{"compound": "P42/nmc tetragonal ZrO2, Sb on 6.25% of cation sites, compensating O vacancies on 1.56% of O sites", "system": "no applied stress, one SQS realization with cell contents Zr30Sb2O63", "method": "r²SCAN", "remark": "the same calculation in r2SCAN+rVV10 missed its lab check; the tetragonal cell is distorted, and is tetragonal only on average", "average clamped static dielectric constant": 39.3, "smallest principal component of the clamped static dielectric tensor": 23.4, "intermediate principal value of the clamped static dielectric tensor": 43.9, "largest principal low-frequency dielectric constant, clamped (fixed strain)": 50.6}
{"compound": "perovskite NaTaO3", "system": "(001) film at +3% biaxial strain, space group Cc, pseudocubic axes a ≤ b, single domain at 0 K and fixed strain", "method": "LDA", "remark": "the same calculation in r2SCAN+rVV10 missed its lab check; a very soft mode makes the permittivity uncertain normal to the film; the cell is polar, so this may be a frozen ferroelectric's response; the soft mode is very sensitive to the pseudopotentials", "mean zero-frequency dielectric permittivity ε(0)": 69.8, "static εr perpendicular to the film surface": 64.1, "static dielectric tensor component εaa": 72.4, "b-axis static dielectric constant": 72.8, "εc(0)": 64.1}
{"compound": "P42/nmc tetragonal ZrO2, Ca on 3.12% of cation sites, compensating O vacancies on 1.56% of O sites", "system": "in-plane cell vectors of the polar phase's (111) plane scaled by -2% biaxial strain, own orientation of lowest energy, one special quasi-random Zr31CaO63 cell", "method": "LDA", "remark": "the same calculation in r2SCAN+rVV10 missed its lab check; functionals disagree widely", "average clamped static dielectric constant": 37.9, "static permittivity normal to the film at fixed strain, with its fourfold axis at about 55° to the film's normal": 47.2, "smallest principal component of the clamped static dielectric tensor": 21.5, "intermediate principal value of the clamped static dielectric tensor": 35.1, "largest principal low-frequency dielectric constant, clamped (fixed strain)": 57.1}
{"compound": "La:HfO2, tetragonal P42/nmc, 6.25% cation-site substitution with 1.56% compensating and 1.56% additional uncompensated O-site vacancies", "system": "no applied stress, one SQS realization with cell contents Hf30La2O62", "method": "PBEsol", "remark": "the same calculation in r2SCAN+rVV10 missed its lab check; the tetragonal cell is distorted, and is tetragonal only on average", "average clamped static dielectric constant": 35.0, "smallest principal component of the clamped static dielectric tensor": 24.7, "intermediate principal value of the clamped static dielectric tensor": 32.9, "largest principal low-frequency dielectric constant, clamped (fixed strain)": 47.4}
{"compound": "perovskite SrTiO3", "system": "(111) film clamped to the lattice of SrRuO3, space group C2/c, pseudocubic axes a ≤ b ≤ c, single domain at 0 K and fixed strain", "method": "LDA", "remark": "the same calculation in r2SCAN+rVV10 missed its lab check; a very soft mode makes the permittivity uncertain normal to the film; functionals disagree over twofold along one direction; functionals disagree on whether it's polar; its symmetry isn't settled; omits the quantum motion that keeps real SrTiO3 non-polar", "mean zero-frequency dielectric permittivity ε(0)": 3580, "static εr perpendicular to the film surface": 9060, "static dielectric tensor component εaa": 3660, "b-axis static dielectric constant": 3540, "εc(0)": 3540}
{"compound": "polar orthorhombic Pca2_1 phase of HfO2 with 12.5% of its cations replaced by La clustered on neighbouring sites and 3.12% of its O sites vacant for charge compensation", "system": "variable-cell relaxation to zero stress, Hf28La4O62 supercell", "method": "r²SCAN+rVV10", "remark": "the polar phase is strongly distorted", "average clamped static dielectric constant": 27.0, "clamped static relative permittivity along a (long axis)": 21.9, "b-axis static k value at fixed strain": 30.4, "clamped static relative permittivity along the polar axis c": 28.5}
{"compound": "Si-doped monoclinic HfO2 (P21/c) with 6.25% of cation sites doped and uncompensated O vacancies on 1.56% of O sites", "system": "no applied stress, one SQS realization with cell contents Hf30Si2O63", "method": "PBEsol", "remark": "not checked against measurements", "average clamped static dielectric constant": 18.6, "mean optical dielectric constant": 4.97, "smallest principal component of the clamped static dielectric tensor": 15.9, "intermediate principal value of the clamped static dielectric tensor": 18.9, "largest principal low-frequency dielectric constant, clamped (fixed strain)": 20.9}
{"compound": "Al,Ti-codoped m-HfO2 (P21/c), 6.25% Al and 3.12% Ti per cation site, compensating V_O on 1.56% of O sites", "system": "no applied stress, one SQS realization with cell contents Hf29Al2TiO63", "method": "HSE06", "average clamped static dielectric constant": 17.7, "smallest principal component of the clamped static dielectric tensor": 14.9, "intermediate principal value of the clamped static dielectric tensor": 18.1, "largest principal low-frequency dielectric constant, clamped (fixed strain)": 20.1}
{"compound": "Ti-substituted Pca2₁ Hf0.5Zr0.5O2, 6.25% of cation sites", "system": "(111)-oriented film at +2% biaxial strain, single Hf15Zr15Ti2O64 special quasirandom structure", "method": "LDA", "remark": "not checked against measurements", "average clamped static dielectric constant": 27.8, "static dielectric constant normal to the film at fixed strain": 25.8, "mean optical dielectric constant": 5.45, "clamped static relative permittivity along a (long axis)": 23.3, "b-axis static k value at fixed strain": 30.7, "clamped static relative permittivity along the polar axis c": 29.5}
{"compound": "Tm-doped monoclinic Hf0.5Zr0.5O2 (P21/c) with Tm on 18.8% of cation sites and charge-compensating vacancies on 4.69% of O sites", "system": "no applied stress, one SQS realization with cell contents Hf13Zr13Tm6O61", "method": "r²SCAN+rVV10", "average clamped static dielectric constant": 17.4, "smallest principal component of the clamped static dielectric tensor": 15.5, "intermediate principal value of the clamped static dielectric tensor": 17.9, "largest principal low-frequency dielectric constant, clamped (fixed strain)": 18.9}
{"compound": "perovskite SrTiO3 with 1 La for Sr and 1 Al for Ti in 4 formula units", "system": "lowest arrangement found, (110) film clamped to the lattice of SrRuO3, space group P1, pseudocubic axes a ≤ b, single domain at 0 K and fixed strain", "method": "LDA", "remark": "the same calculation in r2SCAN+rVV10 missed its lab check; functionals disagree on how polar it is; for one orientation of the dopants; the cell is polar, so this may be a frozen ferroelectric's response; omits the quantum motion that keeps real SrTiO3 non-polar", "mean zero-frequency dielectric permittivity ε(0)": 116, "static εr perpendicular to the film surface": 124, "static dielectric tensor component εaa": 97.0, "b-axis static dielectric constant": 190, "εc(0)": 61.8}
{"compound": "HfO2 (polar orthorhombic Pca2₁) doped with Mg on 3.12% of the cation sublattice and charge-balanced by vacancies on 1.56% of O sites", "system": "(001)-oriented film at 0% biaxial strain, single Hf31MgO63 special quasirandom structure", "method": "r²SCAN", "remark": "not checked against measurements", "average clamped static dielectric constant": 21.4, "static dielectric constant normal to the film at fixed strain": 22.3, "mean optical dielectric constant": 4.64, "clamped static relative permittivity along a (long axis)": 18.9, "b-axis static k value at fixed strain": 22.9, "clamped static relative permittivity along the polar axis c": 22.3}